Calculated properties

[1-10] symmetric tilt Σ51(551) GB in face-centred cubic Au by GGA-PBEsol (remark: not checked against measurements; a lower structure may exist; the work of separation may be too high; may not be converged) -> work of separation 1.88 J/m²
(21-34) twin boundary in WC-type MoP by GGA-PBEsol (remark: not checked against measurements) -> work of separation 3.26 J/m²
BCC Ta asymmetric tilt GB (Σ3, GB planes (11-1)/(-1-15), tilt axis [1-10]) by r²SCAN (remark: not checked against measurements) -> work of separation 5.24 J/m²
(311) twin interface in C11b-type MoSi₂ by r²SCAN (remark: not checked against measurements) -> work of separation 2.84 J/m²
the Σ35 (513)[11-2] symmetric tilt grain boundary in CsCl-type RuAl by GGA-PBEsol (remark: not checked against measurements) -> work of separation 3.91 J/m²
the Σ19 (331)[1-10] symmetric tilt grain boundary in L12 Al3Sc by RPBE (remark: not checked against measurements) -> work of separation 1.65 J/m²
(101)[010] symmetric tilt boundary of C11b-WSi₂ by r²SCAN (remark: not checked against measurements; the cut leaves faces that lie above the crystal's plain ones) -> work of separation 4.71 J/m²
the (21-32) twin boundary in WC-type WC by r²SCAN (remark: not checked against measurements) -> work of separation 5.07 J/m²
[1-10] symmetric tilt Σ51(117) GB in face-centred cubic Rh by r²SCAN (remark: not checked against measurements) -> work of separation 4.00 J/m²
(210) twin boundary in MnP-type NiSi by RPBE (remark: not checked against measurements) -> work of separation 2.56 J/m²
BCC W asymmetric tilt GB (Σ3, GB planes (33-2)/(-1 -1 14), tilt axis [1-10]) by r²SCAN (remark: not checked against measurements) -> work of separation 6.46 J/m²
junction of (110)-oriented bcc molybdenum and (111)-oriented fcc copper with 7.8 atoms of oxygen per nm² between them, lower crystal first, 11:14 ratio of surface cells, max. strain 1.7%, 4° between close-packed directions of adjacent crystals by GGA-PBEsol (remark: the same calculation in r2SCAN missed its lab check; an idealized interface) -> work of separation (at the weakest cut) 1.91 J/m²
Σ43 (335)[1-10] symmetric tilt grain boundary in fluorite NiSi2 by r²SCAN (remark: not checked against measurements) -> work of separation 1.76 J/m²
bcc Mo(110)/O/bcc Mo(110) junction with 3.6 O atoms per nm², stacking from bottom to top, close-packed rows parallel by r²SCAN (remark: this method missed its lab check; an idealized interface) -> work of separation (at the weakest cut) 4.58 J/m²
the Σ67 (337)[1-10] symmetric tilt grain boundary in fcc Ag by RPBE (remark: not checked against measurements; a lower structure may exist; the work of separation may be too high; may not be converged; may depend on the cell's size) -> work of separation 1.01 J/m²
Σ11 (113)[1-10] symmetric tilt grain boundary in rock-salt TiN by r²SCAN (remark: not checked against measurements) -> work of separation 2.55 J/m²